adsorbate-free Si(001)-(2×1), reaction SiF4(g) → SiF3* + F* (dissociative adsorption; the two halves go to the two atoms of one dimer) at whichever two nearby dimer atoms give the lowest path (bare Si and bare Si), 2.36 nm² supercell by r2SCAN+rVV10 => d(Si–Si) at the TS (bond formed) 2.85 Å, TS distance between the F and Si atoms that become bonded 2.08 Å, R(Si-F) in the transition-state geometry, bond broken 1.67 Å, lower bound on ν‡ (imaginary mode, absolute value) 118 cm^-1